DFT results

formula & symmetry & case & method & remark & formation energy [eV] \\
\hline
monoclinic InAl2BP4 & Pm & neutral V_P (site 4 of 4), 32-atom cell, from the pure elements & HSE06 & doubtful: it includes the strain energy of another functional's geometry & 2.18 \\
cubic Cu7Al & Fm-3m & neutral V_Cu (next to 2 Al and 10 Cu), 32-atom cell, Cu-rich & HSE06 & doubtful: it includes the strain energy of another functional's geometry & 1.09 \\
rhombohedral NaAg2BiBr6 & R3 & neutral O_i, 30-atom cell, from the pure elements & LDA & doubtful: it includes the strain energy of another functional's geometry & -0.30 \\
tetragonal LiAgAl2S4 & I-4 & neutral Al_i, 32-atom cell, from the pure elements & PBEsol & - & 3.41 \\